Simulation summary

Q: What does DD-PBE0 on HSE06 geometries give for Ru on Hf's site in monoclinic HfO2 (space group P21/c) (charge 0, spin 1, about C1 symmetry)?
A: The net spin on all the Hf atoms is 0.02 electrons, the net spin on all the O atoms is 0.41 electrons and the net spin on all the Ru atoms is 1.57 electrons.